| Compound | Symmetry | Functional | Rigidity modulus [GPa] | Young's modulus [GPa] | Poisson ratio (ν) | Crystal density [g/cc] | K [GPa] | Universal anisotropy |
|---|---|---|---|---|---|---|---|---|
| CoMn₂S₄ | Fd-3m, #227 | DFT-r2SCAN | 33.4 | 87.2 | 0.31 | 4.06 | 74.8 | 1.0 |